Formula & Space group & Case & measured & Functional & Remark & Result \\
\hline
tetragonal TiMo & P4/mmm & - & - & DFT (PBEsol) & - & density of states N(E) averaged over approximately EF ± 0.2 eV 1.292 states/eV per atom; mean Fermi velocity ⟨vF⟩ 4.017 10⁵ m/s; largest atomic spin magnetic moment 0.003 μ_B \\
hexagonal SrAg5 & P6/mmm & - & - & RPBE & - & density of states N(E) averaged over approximately EF ± 0.2 eV 0.414 states/eV per atom \\
Ta & Im-3m & at 12 GPa & - & PBEsol+SOC & - & density of states N(E) averaged over approximately EF ± 0.2 eV 1.302 states/eV per atom; mean Fermi velocity ⟨vF⟩ 6.279 10⁵ m/s \\
TiSi & Cmmm & -1% uniaxial strain along [001] & - & r2SCAN+rVV10 & - & density of states N(E) averaged over approximately EF ± 0.2 eV 0.511 states/eV per atom; strain energy Es 0.992 meV/atom; uniaxial stress (tension positive) -2.147 GPa \\
hexagonal TaNb2N3 & P-6m2 & +0.75% equibiaxial strain in (0001) & - & DFT-LDA & - & density of states N(E) averaged over approximately EF ± 0.2 eV 0.107 states/eV per atom; strain energy Es 2.911 meV/atom; average in-plane stress (σxx + σyy)/2 (tensile > 0) 5.893 GPa \\
tetragonal Ce2AsN2 & I4/mmm & at 2 GPa & - & PBEsol+SOC & doubtful & density of states N(E) averaged over approximately EF ± 0.2 eV 0.491 states/eV per atom \\
monoclinic AgInCuSn & Pm & uniaxially strained by -3% along [001] & - & DFT (PBEsol) & - & density of states N(E) averaged over approximately EF ± 0.2 eV 0.344 states/eV per atom; strain energy Es 2.668 meV/atom; uniaxial stress (tension positive) -1.240 GPa \\
cubic Cr2CoPb & Fm-3m & lattice parameters set to Cr2CoGa values & - & optB86b-vdW & - & density of states N(E) averaged over approximately EF ± 0.2 eV 1.554 states/eV per atom; mean Fermi velocity ⟨vF⟩ 2.078 10⁵ m/s; spin polarization around the Fermi energy -29.33 %; largest atomic spin magnetic moment 0.869 μ_B \\
orthorhombic copper germanium selenide & - & -0.5% equibiaxial strain in (001) & - & DFT-LDA & - & density of states N(E) averaged over approximately EF ± 0.2 eV 0.159 states/eV per atom; strain energy Es 0.188 meV/atom; average in-plane stress (σxx + σyy)/2 (tensile > 0) -0.324 GPa \\
cubic AgNi2Al & F-43m & at 3 GPa & - & DFT (PBE) & - & density of states N(E) averaged over approximately EF ± 0.2 eV 0.598 states/eV per atom; mean Fermi velocity ⟨vF⟩ 5.449 10⁵ m/s \\
SnZnTe2 & P4/mmm & - & - & rSCAN & - & density of states N(E) averaged over approximately EF ± 0.2 eV 0.526 states/eV per atom; mean Fermi velocity ⟨vF⟩ 7.491 10⁵ m/s \\
cubic MoSi & P2_13 & - & - & DFT (PBEsol) & - & density of states N(E) averaged over approximately EF ± 0.2 eV 0.693 states/eV per atom \\
trigonal Ge2SbAuTe5 & P3m1 & -2% equibiaxial strain in (0001) & - & DFT-LDA & - & density of states N(E) averaged over approximately EF ± 0.2 eV 0.620 states/eV per atom \\
rhombohedral PbTiN2 & R-3m & - & - & DFT (PBEsol) & - & density of states N(E) averaged over approximately EF ± 0.2 eV 0.162 states/eV per atom; mean Fermi velocity ⟨vF⟩ 3.055 10⁵ m/s \\
hexagonal manganese monoarsenide & P6_3/mmc & B4-type starting model & ordered moment 2.7 μB (NiAs type, powder, for Mn, 293 K, magnetic form factor extrapolated to zero scattering vector, neutron diffraction) & optB88-vdW & not the ground state & density of states N(E) averaged over approximately EF ± 0.2 eV 0.935 states/eV per atom; mean Fermi velocity ⟨vF⟩ 3.465 10⁵ m/s; spin polarization around the Fermi energy -18.13 %; largest atomic spin magnetic moment 3.426 μ_B; ΔE (vs. Pnma phase) 300.5 meV/atom \\
Re6SnGeC2 & P4/mmm & - & - & DFT (PBEsol) & - & density of states N(E) averaged over approximately EF ± 0.2 eV 0.971 states/eV per atom \\
WMo3N4 & C2/m & +1.5% uniaxial strain along [010] & - & r2SCAN meta-GGA & - & density of states N(E) averaged over approximately EF ± 0.2 eV 0.416 states/eV per atom; strain energy Es 3.440 meV/atom; uniaxial stress (tension positive) 7.515 GPa \\
ReB2-type ruthenium diboride & - & - & - & revPBE & - & density of states N(E) averaged over approximately EF ± 0.2 eV 0.337 states/eV per atom \\
orthorhombic AuSn2Sb2 & C222 & -2.25% axial strain along [100] at fixed cross-section & - & PBEsol+D3(BJ) & - & density of states N(E) averaged over approximately EF ± 0.2 eV 0.468 states/eV per atom \\
Cr3Si & Pm-3n & -1.2% biaxial strain in the (111) plane & - & DFT (PBEsol) & - & density of states N(E) averaged over approximately EF ± 0.2 eV 0.700 states/eV per atom \\
monoclinic Hf2CuAl3 & Cm & -3% biaxial (001) strain at constant perpendicular cell length & - & DFT (PBEsol) & - & density of states N(E) averaged over approximately EF ± 0.2 eV 0.375 states/eV per atom; average in-plane stress (σxx + σyy)/2 (tensile > 0) -10.81 GPa \\
hcp copper & - & - & - & DFT-LDA & - & density of states N(E) averaged over approximately EF ± 0.2 eV 0.313 states/eV per atom; mean Fermi velocity ⟨vF⟩ 9.901 10⁵ m/s \\
tetragonal IrPd2NiGe2 & P-4m2 & - & - & r2SCAN meta-GGA & - & density of states N(E) averaged over approximately EF ± 0.2 eV 0.336 states/eV per atom \\
Zr2Nb3CN4 & Immm & -3% biaxial strain in the (001) plane & - & DFT (PBEsol) & doubtful: the k-mesh, or the interpolation on it, may be too coarse & density of states N(E) averaged over approximately EF ± 0.2 eV 0.375 states/eV per atom \\